{"compound": "cubic GaN, doped with 10^16 cm⁻³ Mg, grown at 1000 °C with anion share 1 and 10^−1 bar of hydrogen, annealed at 650 °C", "method": "VASP (PBEsol with hybrid band edges)", "remark": "hydrogen from H2 or its compound with the anion, whichever gives it the lower chemical potential", "acceptor level E_A [eV]": 0.127}
{"compound": "10^18.5 cm⁻³ Na-doped Cu₂O from growth at 1000 °C and anion share 1", "method": "VASP (PBEsol)", "acceptor level E_A [eV]": 0.145}
{"compound": "aluminum-doped GeO₂ with a dopant concentration of 10^16 cm⁻³, annealed at 900 °C after growth at 1300 °C, an anion share of 1 and a hydrogen partial pressure of 10^−0.5 bar", "method": "HSE (33% exact exchange) with charged-cell correction", "remark": "hydrogen from H2 or its compound with the anion, whichever gives it the lower chemical potential", "acceptor level E_A [eV]": 0.692}
{"compound": "B-doped diamond (C) grown at 1700 °C with a dopant concentration of 10^19.6 cm⁻³", "method": "HSE (25% exact exchange, 33% in cubic BN)", "acceptor level E_A [eV]": 0.318}
{"compound": "10^15 cm⁻³ Zn-doped CuI from growth at 200 °C and anion share 0.85", "method": "HSE (33% exact exchange) with PBEsol spin-orbit and vibrational edge shifts", "acceptor level E_A [eV]": 0.150}
{"compound": "10^17.5 cm⁻³ P-doped ZnTe from growth at 500 °C and anion share 0.6", "method": "HSE (33% exact exchange) with PBEsol spin-orbit shift", "acceptor level E_A [eV]": 0.0447}
{"compound": "AlN, doped with 10^16 cm⁻³ Mg, grown at 750 °C with anion share 1", "method": "VASP (PBEsol with hybrid band edges)", "acceptor level E_A [eV]": 1.22}
{"compound": "solid solution of 15 mol% BP in BAs, Be-doped at a level of 10^19.25 cm⁻³, after growth at 900 °C with anion share 0.15", "method": "HSE06 (33% exact exchange in cubic BN) with charge corrections", "acceptor level E_A [eV]": 0.0538}